Computed values

1. cubic HfAuAgZn (F-43m), constrained to the HfAuCuZn lattice: HSE06 frequency of the lowest Γ-point optical mode (negative values denote imaginary frequencies) 118.3 cm^-1
2. Li2Mg2TlGaO6 (C2), +1.5% biaxial strain in the (001) plane, other dimensions held: r2SCAN frequency of the lowest Γ-point optical mode (negative values denote imaginary frequencies) 117.2 cm^-1, mean high-frequency relative permittivity 4.061, orientationally averaged refractive index in the long-wavelength limit 2.015
3. CrB-type NbB, ε_biax = -1.6% in the (001) plane: SevenNet-0 (machine-learned potential) frequency of the lowest Γ-point optical mode (negative values denote imaginary frequencies) 138.5 cm^-1
4. PtHgF6 (R-3): PBEsol frequency of the lowest Γ-point optical mode (negative values denote imaginary frequencies) 98.98 cm^-1, mean high-frequency relative permittivity 3.789, orientationally averaged refractive index in the long-wavelength limit 1.946, double refraction (ne − no) 0.087